Computed values

r2SCAN+rVV10 predicts that initially clean anatase TiO2(001) after adsorption of 10.9 HCl/nm² (1.28 nm² slab cell) (remark: a rebuilt layer, which a real surface needn't reach; from a provisional projection; the starting surface has a lower form) has a mean ICOHP of the intact back bonds to Ti before the modification (lifted surface O bonded to 2 H of the added atoms) of -5.30 eV and a mean ICOHP of the intact back bonds to Ti after the modification (lifted surface O bonded to 2 H of the added atoms) of -2.45 eV.